Compound	Symmetry	Theory	Density of states within about 0.4 eV of the Fermi level [states/eV per atom]
trigonal Rh8HfMg3	P3m1	HSE06	0.430